DFT results

Task: estimate the r²SCAN result for N on O's site in amorphous In-Ga-Zn oxide (In:Ga:Zn = 2:1:1) (at an O site originally bonded to In at 2.02 Å, In at 2.06 Å, In at 2.12 Å) (remark: a learned potential made the glass; not checked against measurements, and a related check on crystals missed; one site in one model).
Answer: V_O filling energy per ½N₂ (charge 0 vacant, -1 occupied, ε_F at the CBM, negative if energy is released) 1.75 eV and V_O filling energy per ½N₂ (charge +2 vacant, -1 occupied, ε_F at the CBM, negative if energy is released) 1.57 eV

Task: estimate the HSE06 result for Siᵢ in α-quartz GeO₂ (remark: a lower state may be missing; the host's gap may be too narrow; the guest may have taken a host atom's site; this method missed its lab check).
Answer: charge-state transition level (+2/+4) referenced to the VBM 1.69 eV and charge-state transition level (+2/+4) under the CBM 4.16 eV

Q: What does DD-RSH-CAM give for Ru(In) in cubic In₂O₃ (on the 8a site with 6 O neighbours at a mean 2.18 Å) (remark: the carriers may be the host's own; a charge may not be stable; a further charge may be stable)?
A: The q_max (stable charge states) is 3 e.

Task: estimate the DD-PBE0 on HSE06 geometries result for Ni(Si) in Si (charge -2, spin 1, about C3v symmetry, nucleus: Si with 4 Si at 2.36 Å, 5.9 Å from the atom with the most spin, mean of 6 alike) (remark: the isotropic part lacks core polarization).
Answer: ²⁹Si Fermi contact term -13.7 MHz and axial component b of the ²⁹Si hyperfine tensor (A∥ = a + 2b) -1.65 MHz

Q: What does r²SCAN give for Crᵢ in monoclinic HfO₂ (remark: a lower state may be missing)?
A: The on-site magnetic moment of Cr in the 0 charge state, integrated over the PAW sphere is 1.93 Bohr magnetons and the on-site magnetic moment of Cr in the -2 charge state, integrated over the PAW sphere is 1.78 Bohr magnetons.

Task: estimate the optB88-vdW//rev-vdW-DF2 result for CH₃CCHC* dissociation to CH₂CCHC* + H* at the (111) surface of rhodium (remark: the same calculation in rev-vdW-DF2 missed its lab check).
Answer: transition-state energy relative to the adsorbed reactant 0.53 eV

Task: estimate the PBEsol ΔSCF on r2SCAN geometries result for the (V(Ga) + F(O)) complex in beta-Ga₂O₃ (charge -2, on the Ga site with 4 O at 1.84 to 1.87 Å, the Ga site with 4 O at 1.84 to 1.87 Å, the Ga site with 4 O at 1.84 to 1.87 Å and the O site with 3 Ga at 1.84 to 1.94 Å, atom: O with 3 Ga at 1.89 to 1.94 Å, 2.0 Å from the defect) (remark: such values missed their lab check).
Answer: O 1s core-level shift relative to the same site in the perfect crystal -1.75 eV and O 1s core-level shift with respect to the site-averaged pristine bulk value -1.64 eV

Q: What does optB88-vdW on rev-vdW-DF2 geometries give for an ordered monolayer of the phosphonic acid C10H6F17O3P (R-PO(OH)2 → RPO3* + H2, R = 1H,1H,2H,2H-perfluorodecyl) on bare Ru(0001) (3.17 molecules per nm², 2 per cell) (remark: this kind of calculation missed its lab check; such changes were mostly too negative; noisy by about 0.05 eV)?
A: The work function change upon coating is 0.87 eV.

Task: estimate the r2SCAN ΔSCF on r2SCAN+rVV10 geometries result for an N atom (in C2H7NSi; bonded to 2 C and Si; accepting an H bond from O) of the adsorbed product of the step O-SiH(NMe2)2* + H → O-SiH(NMe2)* + HNMe2 (earlier: SiH(NMe2)3 binds at O-H and loses NMe2 as HNMe2) on OH-terminated α-cristobalite SiO₂(101) bearing 4.9 single Si–OH groups per square nanometer (coverage 0.61 per nm²) (remark: its lab check passed, but had no case like this; the product may have lower forms).
Answer: N 1s core-level binding energy (CLBE, from the surface's pre-adsorption vacuum level, aligned to one measured peak) 404.79 eV

Q: What does HSE06 on r2SCAN geometries give for an O atom (bonded to 3 In and 1 Ga; to 2 In and 1 Zn without the defect; 3.95 Å from the defect) at interstitial H (charge -1; as a hydroxyl; nearest metals In at 2.6 Å, In at 2.7 Å, In at 3.0 Å, In at 3.0 Å and In at 3.1 Å) in a-InGaZnO (In:Ga:Zn = 3:1:2) (remark: such values missed their lab check; a learned potential made the glass; the structure isn't a minimum in HSE06; it may ionize in a larger cell; metals trap two of the electrons, and in HSE06 such forms are almost never as stable as charge +1; includes a lasting rearrangement of the glass)?
A: The ¹⁷O C_Q is -3.07 MHz.

Q: What does rev-vdW-DF2//PBE0-D3(BJ) give for the gas-phase reaction Si(CH3)3(OCH(CH2N(CH3)2)(CH3)) → Si(CH3)3(OCH(CH2NCH3)(CH3)) + CH3 (remark: not checked against measurements)?
A: The molar enthalpy of reaction at 298 K is 317.5 kJ/mol.

Task: estimate the PBE0-D3(BJ)/SMD//B3LYP-D4 result for the aqueous cleavage of the Ge-Si bond of Ge(SiH3)(OH)2-SiH3 (a cluster model of SiGe) by F⁻ with NH4⁺ (3 further explicit waters, etchant at 1 mol/L, its parts already together, associative path) (remark: this method missed its lab check; the change with temperature is unreliable; ωB97M-V's barriers for Ge and SiGe are far above those from measured etch rates).
Answer: log10(k_Eyring/s⁻¹) per bond at 80 °C with 1 mol/L pre-associated etchant -8.0